DFT results

Q: What does HSE06+D3(BJ) give for monoclinic Mo2W2Se3S5 (space group Cm)?
A: The atomic volume is 17.5 Å3/atom.

Task: estimate the LDA result for tetragonal AgCuAl2S4 (space group I-42m).
Answer: average electron effective mass 0.21 m_e

Task: estimate the PBEsol result for tetragonal Cu4ZrS4 (space group I-42m) ((110) in-plane biaxial strain of +1.6%).
Answer: strain energy per atom 4.285 meV/atom and average in-plane normal stress (+ tensile, − compressive) 2.349 GPa

Task: estimate the PET-OMat-S (machine-learned potential) result for orthorhombic InAl2GaP2Bi2 (space group Amm2).
Answer: isotropic aggregate V_S 2.132 km s⁻¹ and elastic Debye temperature θ_D 233.0 K

Task: estimate the evGW0@r2SCAN result for rhombohedral Y2Sc2AlN5 (space group R3m) (uniaxial strain ∥ [1-100]: +2%).
Answer: calculated direct band gap 1.791 eV

Task: estimate the PBEsol result for BaSr (space group Pm-3m).
Answer: electronic DOS in a window of about ±0.2 eV centered on the Fermi energy 1.333 states/eV per atom, mean magnitude of the group velocity on the Fermi surface 2.966 10⁵ m/s, modulus of rigidity (Hill average) 6.46 GPa, Hill Young's modulus E_H 16.15 GPa, C11 14.01 GPa and C12 9.11 GPa

Task: estimate the r²SCAN result for trigonal Ru2NiAl3 (space group P-3m1) (under an applied pressure of 5 GPa).
Answer: relative change in volume ΔV/V_0 -2.271 %

Q: What does PBEsol+DMFT give for B2 RuAl (space group Pm-3m)?
A: The largest paramagnetic-state d-shell local moment at long times is 0.128 μ_B, the max. d-shell μ_inst is 1.408 μ_B and the quasi-particle mass in units of the bare band mass is 1.197.